Calculated properties

| compound | symmetry | functional | electrons' onset of fast impact ionisation by G0W0 [eV] | computed band gap by G0W0, as the ionisation rates use it [eV] | holes' onset of fast impact ionisation by G0W0 [eV] | lifetime of electrons 15 eV above the conduction bottom by G0W0 [fs] |
|---|---|---|---|---|---|---|
| In2Te2Se | #9 | G0W0@r²SCAN | 5.21 | 2.02 | 3.9 | 0.52 |